Within PBEsol, GaRhLi$_2$ (110) (space group F$\bar{4}$3m, #216) (6.3 Å film) is found to have a calculated band gap of 0.00 eV.